DFT results

[DFT (r2SCAN)] MoN in Pnma, orthorhombic, phosphorus in an interstitial position (P_i), competing low-energy geometry, P_N plus the kicked-out N in an off-lattice position, P coordination: 6 Mo + 7 N, d(P–nearest ideal N site) = 0.07 Å: shortest P-Mo distance = 2.32 Å, shortest P-N distance = 2.83 Å